With HSEsol+SOC, we obtain for TaTi4C5 in I4/m, #87 (under 5 GPa) a calculated band gap Eg of 0.00 eV.
Calculations on minrecordite ZnCaC2O6 with HSE yield a calculated band gap Eg of 6.16 eV.